transition-state theory on ωB97M-V//r²SCAN+rVV10 run on amorphous HfO₂ with 6.7 OH/nm², tris(cyclopentadienyl)lanthanum adsorbed on a full inhibitor layer of (dimethylamino)trimethylsilane (bound by SiMe3(NMe2) + H* → SiC3H9* + C2H7N; 2.5 per nm²), less one molecule per cell,, cell footprint 1.19 nm² (remark: not checked against measurements; one patch of a glass that a learned potential made; with estimated vibrations) finished: Arrhenius E_a for molecular desorption at 250 °C = 1.45 eV, decadic logarithm of the molecular desorption rate constant in s⁻¹ at 150 °C = 2.1, decadic logarithm of the molecular desorption rate constant in s⁻¹ at 250 °C = 5.4, decadic logarithm of the molecular desorption rate constant in s⁻¹ at 350 °C = 7.7
transition-state theory on rev-vdW-DF2//r²SCAN+rVV10 run on bare (0001) face of ruthenium, H2O adsorbed on a full inhibitor layer of chlorotrimethylsilane (bound by SiMe3Cl → SiC3H8Cl* + ½ H2; 2.5 per nm²), cell footprint 1.57 nm² (remark: r2SCAN+rVV10 missed its lab check on layers' densities and losses; includes a rearrangement of the surface; some of the layer's molecules broke further as it was packed) finished: Arrhenius E_a for molecular desorption at 250 °C = 0.34 eV, decadic logarithm of the molecular desorption rate constant in s⁻¹ at 150 °C = 12.2, decadic logarithm of the molecular desorption rate constant in s⁻¹ at 250 °C = 13.0
transition-state theory on r²SCAN+rVV10 run on clean TiN(100) surface, dimethylbis(methylcyclopentadienyl)hafnium adsorbed, cell footprint 1.78 nm² (remark: not checked against measurements) finished: Arrhenius E_a for molecular desorption at 250 °C = 1.13 eV, log10 of the prefactor of molecular desorption in s⁻¹ at 250 °C = 18.1, decadic logarithm of the molecular desorption rate constant in s⁻¹ at 150 °C = 4.7, decadic logarithm of the molecular desorption rate constant in s⁻¹ at 250 °C = 7.2, decadic logarithm of the molecular desorption rate constant in s⁻¹ at 350 °C = 9.0, decadic logarithm of the molecular desorption rate constant in s⁻¹ at 450 °C = 10.2
transition-state theory on optB88-vdW//r²SCAN+rVV10 run on amorphous SiO₂ with Si-bound CH₃ groups at an areal density of 4.1 nm⁻², bis(ethylbenzene)molybdenum adsorbed, cell footprint 1.45 nm² (remark: not checked against measurements; one patch of a glass that a learned potential made; the slab may have a lower form) finished: Arrhenius E_a for molecular desorption at 250 °C = 0.84 eV, decadic logarithm of the molecular desorption rate constant in s⁻¹ at 150 °C = 7.9, decadic logarithm of the molecular desorption rate constant in s⁻¹ at 250 °C = 9.8, decadic logarithm of the molecular desorption rate constant in s⁻¹ at 350 °C = 11.1, decadic logarithm of the molecular desorption rate constant in s⁻¹ at 450 °C = 12.0
transition-state theory on r²SCAN+rVV10 run on bare (110) face of molybdenum, Si(NCO)4 adsorbed on a full inhibitor layer of aniline (bound by aniline → C6H6N* + ½ H2; 2.6 per nm²), cell footprint 1.54 nm² (remark: not checked against measurements; with estimated vibrations) finished: Arrhenius E_a for molecular desorption at 250 °C = 0.67 eV, log10 of the prefactor of molecular desorption in s⁻¹ at 250 °C = 17.8, decadic logarithm of the molecular desorption rate constant in s⁻¹ at 150 °C = 9.7, decadic logarithm of the molecular desorption rate constant in s⁻¹ at 250 °C = 11.3, decadic logarithm of the molecular desorption rate constant in s⁻¹ at 350 °C = 12.3
transition-state theory on optB88-vdW//r²SCAN+rVV10 run on bare (110) face of copper, MoO2Cl2 adsorbed on a full inhibitor layer of (dimethylamino)trimethylsilane (bound by SiMe3(NMe2) → SiC5H14N* + ½ H2; 1.9 per nm²), cell footprint 1.08 nm² (remark: not checked against measurements; with estimated vibrations) finished: Arrhenius E_a for molecular desorption at 400 °C = 1.39 eV, decadic logarithm of the molecular desorption rate constant in s⁻¹ at 250 °C = 3.8, decadic logarithm of the molecular desorption rate constant in s⁻¹ at 400 °C = 6.8, decadic logarithm of the molecular desorption rate constant in s⁻¹ at 550 °C = 8.7
transition-state theory on HSE06-D3(BJ)//r²SCAN+rVV10 run on amorphous Si₃N₄ with 4.3 × 10¹⁴ F/cm² and 4.3 × 10¹⁴ NH/cm², (1-ethyl-1,4-cyclohexadiene)(ethylbenzene)ruthenium adsorbed, cell footprint 1.16 nm² (remark: not checked against measurements; crowded by its periodic images; one patch of a glass that a learned potential made; the slab has a lower form) finished: Arrhenius E_a for molecular desorption at 250 °C = 1.00 eV, decadic logarithm of the molecular desorption rate constant in s⁻¹ at 150 °C = 6.4, decadic logarithm of the molecular desorption rate constant in s⁻¹ at 250 °C = 8.7, decadic logarithm of the molecular desorption rate constant in s⁻¹ at 350 °C = 10.3, decadic logarithm of the molecular desorption rate constant in s⁻¹ at 450 °C = 11.3
transition-state theory on optB88-vdW//r²SCAN+rVV10 run on bare (110) face of tungsten, (tert-butylimido)tris(dimethylamido)tantalum adsorbed on a full inhibitor layer of aniline (bound by aniline → C6H6N* + ½ H2; 2.7 per nm²), less one molecule per cell,, cell footprint 1.48 nm² (remark: not checked against measurements; its electronic state is in doubt; with estimated vibrations) finished: Arrhenius E_a for molecular desorption at 250 °C = 1.20 eV, decadic logarithm of the molecular desorption rate constant in s⁻¹ at 150 °C = 5.5, decadic logarithm of the molecular desorption rate constant in s⁻¹ at 250 °C = 8.2, decadic logarithm of the molecular desorption rate constant in s⁻¹ at 350 °C = 10.1
transition-state theory on rev-vdW-DF2//r²SCAN+rVV10 run on bare (111) face of platinum, bis(acetylacetonato)dioxomolybdenum adsorbed, cell footprint 1.67 nm² (remark: this method missed its lab check on desorption; its electronic state is in doubt) finished: Arrhenius E_a for molecular desorption at 250 °C = 1.79 eV, decadic logarithm of the molecular desorption rate constant in s⁻¹ at 150 °C = 2.5, decadic logarithm of the molecular desorption rate constant in s⁻¹ at 250 °C = 6.6, decadic logarithm of the molecular desorption rate constant in s⁻¹ at 350 °C = 9.3, decadic logarithm of the molecular desorption rate constant in s⁻¹ at 450 °C = 11.3
transition-state theory on r²SCAN+rVV10 run on amorphous Al₂O₃ with 7.2 OH/nm², WOCl4 adsorbed on a full inhibitor layer of (dimethylamino)trimethylsilane (bound by SiMe3(NMe2) + H* → SiC3H9* + C2H7N; 2.7 per nm²), cell footprint 1.11 nm² (remark: not checked against measurements; one patch of a glass that a learned potential made; the slab has a lower form; with estimated vibrations) finished: Arrhenius E_a for molecular desorption at 400 °C = 0.56 eV, log10 of the prefactor of molecular desorption in s⁻¹ at 400 °C = 16.7, decadic logarithm of the molecular desorption rate constant in s⁻¹ at 250 °C = 11.3, decadic logarithm of the molecular desorption rate constant in s⁻¹ at 400 °C = 12.6
transition-state theory on rev-vdW-DF2//r²SCAN+rVV10 run on hydroxylated m-ZrO₂(-111), bridging OH coverage 4.5 nm⁻², (1,3-cyclohexadiene)(p-cymene)ruthenium adsorbed, cell footprint 1.33 nm² (remark: not checked against measurements) finished: Arrhenius E_a for molecular desorption at 250 °C = 0.83 eV, decadic logarithm of the molecular desorption rate constant in s⁻¹ at 150 °C = 8.8, decadic logarithm of the molecular desorption rate constant in s⁻¹ at 250 °C = 10.7, decadic logarithm of the molecular desorption rate constant in s⁻¹ at 350 °C = 12.0, decadic logarithm of the molecular desorption rate constant in s⁻¹ at 450 °C = 12.9
transition-state theory on rev-vdW-DF2//r²SCAN+rVV10 run on Si0.5Ge0.5(100)-(2×1), with one H on each dimer atom, RuO4 adsorbed, 1.22 nm² cell (remark: not checked against measurements; a lower, reacted state exists; one random arrangement of the alloy) finished: Arrhenius E_a for molecular desorption at 250 °C = 0.30 eV, decadic logarithm of the molecular desorption rate constant in s⁻¹ at 150 °C = 11.4, decadic logarithm of the molecular desorption rate constant in s⁻¹ at 250 °C = 12.2, decadic logarithm of the molecular desorption rate constant in s⁻¹ at 350 °C = 12.6, decadic logarithm of the molecular desorption rate constant in s⁻¹ at 450 °C = 12.9